Simulation summary

Q: What does B3LYP+SOC give for MgHgTe2 [P-4m2] (+0.5% biaxial strain parallel to (001))?
A: The lowest zone-center optical phonon frequency (negative if imaginary) is 36.88 cm^-1.

Q: What does BEEF-vdW give for HfZr3N [Pm-3m]?
A: The lowest zone-center optical phonon frequency (negative if imaginary) is 136.8 cm^-1.

Task: estimate the r2SCAN meta-GGA result for Mg2LaZn2 [I4/mmm] ((110) plane strained biaxially by -3%, remaining dimensions unchanged).
Answer: lowest zone-center optical phonon frequency (negative if imaginary) 103.1 cm^-1

Q: What does r2SCAN meta-GGA give for PdPtAgGa [I4/mmm]?
A: The lowest zone-center optical phonon frequency (negative if imaginary) is 78.37 cm^-1.

Q: What does r²SCAN+D3(BJ) give for Mg2SnSiN4 [I-42m] (uniaxially strained by -1.5% along [100])?
A: The lowest zone-center optical phonon frequency (negative if imaginary) is 209.0 cm^-1, the mean clamped-ion dielectric constant is 4.897 and the long-wavelength refractive index n_∞ averaged over polarisation directions is 2.213.

Task: estimate the DFT-LDA result for h-BN [P63/mmc] (+1.5% uniaxial strain along [1-100], other dimensions held).
Answer: lowest zone-center optical phonon frequency (negative if imaginary) 30.41 cm^-1

Task: estimate the r2SCAN meta-GGA result for PdCo8 [I4/mmm] (+2% biaxial strain parallel to (001)).
Answer: lowest zone-center optical phonon frequency (negative if imaginary) 139.9 cm^-1

Task: estimate the rVV10 result for Ti4MoS5Se5 [P3m1].
Answer: lowest zone-center optical phonon frequency (negative if imaginary) 17.21 cm^-1

Q: What does DFT (PBEsol) give for Ti3Pt2Au [P4/mmm]?
A: The lowest zone-center optical phonon frequency (negative if imaginary) is 70.14 cm^-1.

Q: What does r2SCAN meta-GGA give for Mn2GaSi [P4/mmm] (fixed Mn2AlSi cell) (remark: doubtful: the cells may be in different spin or electronic states, so their differences needn't come from the stated change)?
A: The lowest zone-center optical phonon frequency (negative if imaginary) is 171.8 cm^-1.

Task: estimate the DFT (PBEsol) result for MgHgO2 [R-3m] (pressure: 8 GPa).
Answer: lowest zone-center optical phonon frequency (negative if imaginary) 124.9 cm^-1

Task: estimate the PET-OMAD-S+D3(BJ) (machine-learned potential) result for LiTiRhSi [F-43m].
Answer: lowest zone-center optical phonon frequency (negative if imaginary) 246.1 cm^-1

Q: What does r2SCAN meta-GGA give for CuGe2As3 [Cc]?
A: The lowest zone-center optical phonon frequency (negative if imaginary) is 59.18 cm^-1.

Q: What does PET-OMAD-S (machine-learned potential) give for Ga4Al3As3Sb4 [R3m]?
A: The lowest zone-center optical phonon frequency (negative if imaginary) is 28.70 cm^-1.

Q: What does PET-OMat-S (machine-learned potential) give for Nb3Au [Pm-3n] (+1.5% biaxial strain parallel to (111))?
A: The lowest zone-center optical phonon frequency (negative if imaginary) is 65.19 cm^-1.

Task: estimate the DFT (PBEsol) result for spinel CuGa2O4.
Answer: lowest zone-center optical phonon frequency (negative if imaginary) 122.9 cm^-1